1. Mo2 supported on (2×1)-reconstructed Si0.5Ge0.5(100) with a single H bonded to each atom of every surface dimer, lowest energy found, reactions with the surface allowed: r²SCAN+rVV10 (remark: it reacts with the surface, and a lower structure may well be missing) minimum Mo-Mo interatomic distance in the cluster 2.21 Å, minimum distance to surface H atoms 1.70 Å, Q_Bader of the cluster 1.47 e, net spin magnetisation of the cluster by Hirshfeld partitioning 0.0 Bohr magnetons, binding energy of the cluster to the surface, relative to the free cluster in the same frozen geometry (positive if bound) 4.59 eV
2. gaseous Ta(SH)⁺, quartet, cation of: (sulfanyl)tantalum: PBE0-D3(BJ)//ωB97X-D3(BJ) (remark: the doublet is spin-contaminated, so the true gap may differ much) doublet-state electronic energy with respect to the quartet state 0.35 eV
3. the reaction AlH(CH3)2* → Al(CH3)2* + H* on Al-terminated θ-CuAl2(001) precovered with 2.2 acac per nm², 1.83 nm² cell, acac: acetylacetonate: harmonic transition-state theory on r²SCAN+rVV10//rev-vdW-DF2 (remark: the same calculation in rev-vdW-DF2 missed its lab check on clean surfaces' barriers; the surface itself rearranges; the layer has a lower arrangement that the search missed; counts from the reactant's rearranged layer) log10 of the reverse rate constant in s⁻¹ at 300 °C, per site at unit coverages 10.2
4. an adlayer of CH3O on Al-terminated RuAl(100), 1.07 nm² cell: rev-vdW-DF2 (remark: the surface itself rearranges) Φ(θ = 9.3 nm⁻²) 3.39 eV, Bader net charge per adsorbed species (mean) at 9.3/nm² -0.88 e